Sc₅Rh₄Sn (No. 123), (110) facet, d_slab = 8.9 Å | r2SCAN | surface energy σ 1.54 J/m^2
K₄MgCdSn₂ (No. 187), (11-20) facet, d_slab = 7.8 Å | HSE06 | theoretical E_gap 0.16 eV
Na₃AuIn₂ (No. 227), neutral indium self-interstitial (Inᵢ), 24-atom supercell, referenced to the pure elements | HSE06 (remark: doubtful: it includes the strain energy of another functional's geometry) | formation energy E_f 0.77 eV
Pt5AgZn6 (Cmmm), neutral Pt vacancy (site 3 of 3), 36-atom cell | HISS | near-Fermi-level density of states (DOS, window half-width ≈ 0.4 eV) 0.174 states/eV per atom
HfZrPt2Pd4 (P4/mmm) | r2SCAN | a-axis lattice constant 3.975 Å | c 4.044 Å | volumetric mass density 14.11 g/cc | average nearest-neighbor distance ⟨dNN⟩ 2.805 Å | avg. distance from Hf to its 12 NNs 2.823 Å | avg. distance from Zr to its 12 NNs 2.831 Å
PdNiSb (No. 216), (110) facet, d_slab = 4.1 Å | HSE06 | near-Fermi-level density of states (DOS, window half-width ≈ 0.2 eV) 0.344 states/eV per atom
SnGe₁₃ (No. 1), antimony atom occupying a germanium lattice site (Sb_Ge) (site 12 of 13), substitution level 1/26 | r2SCAN | substitutional energy 0.91 eV
Pt₅Ni, (010) surface slab, thickness ~12 Å, Pd replacing the outermost Pt atoms | HSE06 (remark: doubtful) | vacuum work function 4.87 eV